Calculated properties

AlCu$_4$Ga$_3$Se$_8$ (No. 1); DFT-r2SCAN (remark: signs depend on the cell's orientation); linear EO (Pockels) coefficient r$_{23}$ 0.08 pm/V; linear EO (Pockels) coefficient r$_{51}$ 0.07 pm/V; linear EO (Pockels) coefficient r$_{13}$ 0.06 pm/V; linear EO (Pockels) coefficient r$_{32}$ 0.04 pm/V; linear EO (Pockels) coefficient r$_{43}$ 0.04 pm/V; linear EO (Pockels) coefficient r$_{11}$ 0.04 pm/V